First-principles data

Within r²SCAN-D4//ωB97X-D3(BJ), the gas-phase dissociative ionization e⁻ + SiH3(StBu) → SiH3 + StBu⁺ (rearranged) + 2 e⁻ (remark: not checked against measurements) is found to have a thermochemical threshold energy at 0 K of 9.66 eV.

Within r²SCAN-D4//ωB97X-D3(BJ), the dissociative (e,2e) ionization of gas-phase W(N2) to W⁺ and neutral N2 (remark: not checked against measurements; a ground state's spin is unsure) is found to have a thermochemical threshold energy at 0 K of 8.46 eV.

Within ωB97M-V//ωB97X-D3(BJ), electron-impact ion-pair formation from gas-phase VO(NH2)3 giving V(NH2)3⁺ and O⁻ (remark: not checked against measurements; unsure, as CCSD(T) disagrees) is found to have a thermochemical threshold energy at 0 K of 11.47 eV.

Within B2GP-PLYP-D3(BJ)//ωB97X-D3(BJ), the reaction AsFBr2(g) + e⁻ → AsFBr⁻(g) + Br(g) (remark: not checked against measurements; a ground state's spin is unsure) is found to have a thermochemical threshold energy at 0 K of 1.17 eV.

Within PBE0-D3(BJ)//ωB97X-D3(BJ), dissociative electron attachment to gas-phase CBr3 yielding Br⁻ and CBr2 (remark: not checked against measurements) is found to have a thermochemical threshold energy at 0 K of -0.74 eV.

the ionizing collision of an electron with a free SiF(NH2)2 molecule producing Si(NH2)2 + F⁺ + 2e was studied in ωB97M-V//ωB97X-D3(BJ) (remark: not checked against measurements), where its thermochemical threshold energy at 0 K equals 21.82 eV.

Within ωB97M-V//ωB97X-D3(BJ), the gas-phase dissociative ionization e⁻ + AsH2(tBu) → AsH2⁺ + tBu + 2 e⁻ (remark: not checked against measurements) is found to have a thermochemical threshold energy at 0 K of 11.69 eV.

the gas-phase dissociative electron attachment e⁻ + Sn(iPr)(NMe2)2 → Sn(NMe2)2 + iPr⁻ was studied in B2GP-PLYP-D3(BJ)//ωB97X-D3(BJ) (remark: not checked against measurements), where its thermochemical threshold energy at 0 K equals 0.93 eV.